Calculated properties

We ran r2SCAN on HSE06 geometries on the B_Ga-Fe_Ga associate in gallium mononitride (GaN) (charge +1, spin 3, about C1 symmetry, nucleus: Ga with 4 N at 1.93 to 1.95 Å, 3.16 Å from the atom with the most spin) (remark: a state with opposed spins is lower; not HSE06's ground state; the isotropic part lacks core polarization; in a test radical the isotropic part was over 25% off the all-electron value) and found that its isotropic hyperfine parameter a(⁶⁹Ga) is -10.5 MHz and its ⁶⁹Ga anisotropic hyperfine parameter b (A∥ = a + 2b) is 0.95 MHz.